DFT results

MnY6As2 (#189), (10-10)-oriented surface, 20.2 Å thick layer
functional: r2SCAN meta-GGA
magnetic moment: 0.07 μB/atom

Ni4Te3SO4 (I4mm)
functional: OFR2
magnetic moment: 0.22 μB/atom

Cm3CdO4 (#221)
functional: WC
remark: not the ground state
magnetic moment: 2.51 μB/atom

Sc3RuCo2Sn3 (P-62m), (10-10) surface, 12.8 Å film
functional: HSE06 hybrid DFT
magnetic moment: 0.12 μB/atom